First-principles data

We ran DD-PBE0 on HSE06 geometries on an Y substitutional on Si (Y_Si) in quartz (silicon dioxide) (#154) (charge +1, spin 1, about C1 symmetry, nucleus: O with 1 Si at 1.59 Å and 1 Y at 2.06 Å, 2.59 Å from the atom with the most spin) (remark: a lower, rearranged state exists) and found that its isotropic hyperfine interaction with the oxygen-17 nucleus is -16.8 MHz, its ¹⁷O axial hyperfine parameter b with A∥ = a + 2b is -3.00 MHz, its ¹⁷O NQCC is -2.67 MHz and its Voronoi atomic spin population ρ is 0.034 electrons.

When Ru at an interstitial site (Ru_i) in monoclinic hafnia (charge +1, spin 1/2, about Ci symmetry, nucleus: O with 4 Hf at 2.15 to 2.28 Å, 2.67 Å from the atom with the most spin, mean of 2 alike) is calculated with DD-PBE0 on HSE06 geometries, the isotropic hyperfine interaction with the oxygen-17 nucleus is -43.5 MHz, the ¹⁷O axial hyperfine parameter b with A∥ = a + 2b is -8.07 MHz and the Voronoi atomic spin population ρ is 0.060 electrons.